Simulation summary

a single Co adatom on Cu(111) with Zn in a quarter of its top layer was studied in GGA-PBEsol (remark: not checked against measurements; the added element's arrangement is assumed), where its hopping diffusion barrier in the easiest direction equals 0.186 eV.